First-principles data

According to RPBE, Fe_1 on Ir(100) (remark: the same calculation in r2SCAN+rVV10 missed its lab check on barriers) has an activation energy for adatom hopping along the easiest direction of 0.924 eV and an activation barrier for atomic exchange between the adatom and the surface layer of 1.265 eV.
According to RPBE//rev-vdW-DF2, the reaction SiH3N(CH3)2* → N(CH3)2* + SiH3* on Si-terminated TaSi2(10-12) precovered with 3.9 N(CH3)2 per nm² (periodic surface cell of 1.53 square nanometres) (remark: the barrier may be far too high, as the path may not begin at the reactant's lowest pose; the layer rearranges into a higher form than its reference, and a lower one may exist; a lower path, on which other bonds change too, may exist; it binds differently on the clean surface) has an E$_{TS}$(covered) − E$_{TS}$(clean), both relative to the gas phase of 2.49 eV.
At the ωB97M-V//r2SCAN+rVV10 level, the etch reaction ZrF4(s) + H2O(g) → ZrF3(OH)(g) + HF(g) of bulk solid phase of ZrF$_4$ [C2/c] (remark: only r2SCAN+rVV10 has a lab check's verdict) shows a net reaction energy per atom removed of 3.10 eV.
According to r2SCAN with HSE06 band edges, germanium replacing magnesium (GeMg) in ordered Mg$_{0.25}$Zn$_{0.75}$Se [P$\bar{4}$3m] (ordered alloy) (remark: such peaks were too low in GaN) has a vertical emission energy for radiative electron capture by the +2 state of 0.84 eV.
According to B3LYP-D4/C-PCM, the first transition state in the aqueous oxidation of the Si-Si bond of Si(OH)3-Si(GeH3)3 (a cluster model of SiGe) by HO2⁻ (3 further explicit waters, etchant at 1 mol/L, multistep oxidation; at this point: Si-O forms) has a Si–Si distance to the leaving group of 2.329 Å, an imaginary frequency (absolute value) of 125 cm^-1, a forming Si–O bond distance of 2.364 Å and an angle between the incoming and leaving groups at the reaction center of 75 °.
According to rev-vdW-DF2, an ordered monolayer of the alkyne C14H26 (R-C≡CH → RCC* + ½ H2, R = dodecyl) on (110) face of bare tantalum (5.21 molecules/nm², 2 per cell) (remark: this kind of calculation missed its lab check; such tilts were far too large) has an average tail tilt angle from the surface normal of 22 °.
At the rev-vdW-DF2//r2SCAN+rVV10 level, adsorption system of NF$_3$ on hydroxylated In$_2$O$_3$(111) (bixbyite), 3.4 bridging OH nm^-2 (coverage 0.56 per nm², reacted: split into NO (with O from the surface, on O) and 3 × F (on In), 3 F-N bonds opened) (remark: not checked against measurements; other products may be lower) shows a reactive adsorption energy E$_{ads}$ vs. gas-phase adsorbate (more negative = stronger binding) of -4.91 eV.
According to optB88-vdW//rev-vdW-DF2, the reaction Ru(CH2CHCH2)2(cod)* → Ru(CH2CHCH2)(cod)* + CH2CHCH2* on Ru(0001) precovered with 10.1 H per nm² (1.59 nm² cell, cod: 1,5-cyclooctadiene) (remark: the same calculation in rev-vdW-DF2 missed its lab check on clean surfaces' barriers; the search may have missed a lower arrangement of the layer; the clean surface's value is doubtful) has an E$_{TS}$(covered) − E$_{TS}$(clean), both relative to the gas phase of 0.40 eV.
At the r2SCAN-D4/SMD//B3LYP-D4 with no outer waters level, the aqueous conversion of [Bi(H2PO4)2(H2O)4]⁺ (distorted pentagonal pyramidal, singlet, ligand bound by 2 phosphoryl O, protonated at phosphoryl O ×4) to [Bi(H2PO4)2(H2O)3]⁺ (square pyramidal, singlet, ligand bound by 2 phosphoryl O, protonated at phosphoryl O ×4) (balanced by liquid water; ligand, in any protonation state: phosphate) (remark: not checked against measurements) shows a standard Gibbs energy difference (products − reactants) at 25 °C of 9.8 kJ/mol.
According to binary-encounter-Bethe (BEB) theory on Hartree-Fock orbitals with an ωB97M-V threshold, gaseous Co(C2Me2)(CO)2(NO) (name: (2-butyne)dicarbonyl(nitrosyl)cobalt) (remark: not checked against measurements; its ionization threshold is unsure; spin-contaminated) has a peak total electron-impact ionisation cross-section of 19.4 Å² and an electron energy at the ionization cross section maximum of 96 eV.
According to harmonic transition-state theory on r2SCAN+rVV10//rev-vdW-DF2, the reaction Rh(acac)(cod)* → Rh(cyclo[CCH2CH2CHCHCH2CH2CH])(acac)* + H* on Rh(211) (acac: acetylacetonate, cod: 1,5-cyclooctadiene) (remark: the same calculation in rev-vdW-DF2 missed its lab check on barriers; an adsorbate's ring lies on the surface, and has nearly left its metal; the slab's lower magnetic state isn't used) has a log10 of the backward rate constant in site⁻¹ s⁻¹ at 300 °C and unit coverages of 5.8.
At the PBEsol on HSE06 geometries level, a pair made of fluorine replacing oxygen and yttrium replacing hafnium (FO–YHf) in ordered Hf$_{0.5}$Zr$_{0.5}$O$_2$ [Pc] (polar orthorhombic phase, Hf and Zr in alternate (001) planes, charge +1, spin 1/2, on the O site with 2 Hf and 1 Zr at a mean 2.11 Å, about C1 symmetry, nucleus: Zr with 7 O at 2.09 to 2.26 Å, 2.12 Å from the atom with the most spin) (remark: a lower, rearranged state exists) shows an atomic spin population (Voronoi partitioning) of -0.008 electrons.
According to HSE06 on r2SCAN geometries, an O atom (bonded to 2 In and 2 Ga at 1.93 to 2.25 Å) in amorphous indium-gallium oxide (1:2 In:Ga) (defect-free, melt-quenched sample 4) (remark: such values missed their lab check; a learned potential made the glass) has a ¹⁷O quadrupole coupling constant (C_Q) of -3.59 MHz.
According to r2SCAN+rVV10, the etch step *Zn + *SH + HCl(g) → *Zn-Cl + H2S(g) (HCl turning SH into H2S) on (110) surface of zinc-blende ZnS with a H$_2$S coverage of one per top Zn, one third of it dissociated into SH and H (in-plane supercell area: 1.22 nm2) (remark: the reference surface relaxed to a lower form) has a Zn-Cl separation in the product between the intended bonding partners of 4.48 Å.
According to binary-encounter-Bethe (BEB) theory on G0W0 levels//ωB97X-D3(BJ), gaseous CHFCl2 (name: dichlorofluoromethane) (remark: not checked against measurements) has an electron-impact ionisation rate coefficient for Maxwellian electrons at kT = 2 eV of 1.1e-16 m³/s, an electron-impact ionisation rate coefficient for Maxwellian electrons at kT = 3 eV of 1.2e-15 m³/s, an electron-impact ionisation rate coefficient for Maxwellian electrons at kT = 5 eV of 9.8e-15 m³/s and an electron-impact ionisation rate coefficient for Maxwellian electrons at kT = 10 eV of 5.8e-14 m³/s.
According to DD-PBE0 on HSE06 geometries, a pair made of oxygen replacing nitrogen and zinc replacing aluminum (ON–ZnAl) in wurtzite aluminium nitride (charge +1, spin 1/2, about Cs symmetry, nucleus: N with 3 Al at 1.91 Å and 1 Zn at 2.13 Å, with the most spin) has a ¹⁴N Fermi contact hyperfine constant of 13.5 MHz, a nitrogen-14 anisotropic hyperfine parameter (A∥ − a)/2 of 25.5 MHz, a C$_Q$(¹⁴N) of 5.03 MHz and an atomic spin population (Voronoi partitioning) of 0.527 electrons.